[r²SCAN] V₅Mg₃B₁₂ (P6̄m2): current spin polarisation (positive for majority spin) = 0.0 %